DFT results

Compound & Space group & Theory & Result \\
\hline
orthorhombic Ca1 Ir3 Si2 & Imma & DFT-r2SCAN & electron occupation of the 5d subshell per iridium atom 8.2; iridium 5d band centre (filled states only, Fermi level at zero) -3.02 eV; electron occupation of the 3p subshell per silicon atom 2.9; silicon 3p band centre (filled states only, Fermi level at zero) -4.65 eV \\
Ni7AlGe2 & I4/mmm & DFT-r2SCAN & electron occupation of the 4p subshell per germanium atom 3.2; germanium 4p band centre (filled states only, Fermi level at zero) -4.25 eV \\
monoclinic Ge1 S5 Sc5 & C2/m & DFT-r2SCAN & electron occupation of the 3d subshell per scandium atom 1.8; electron occupation of the 4s subshell per germanium atom 1.4; germanium 4s band centre (filled states only, Fermi level at zero) -8.92 eV; electron occupation of the 4p subshell per germanium atom 3.4; germanium 4p band centre (filled states only, Fermi level at zero) -2.21 eV; electron occupation of the 3p subshell per sulfur atom 4.8 \\
rhombohedral Ba1 Ni4 Sb2 & R-3m & DFT-r2SCAN & electron occupation of the 5p subshell per antimony atom 4.0; antimony 5p band centre (filled states only, Fermi level at zero) -3.78 eV \\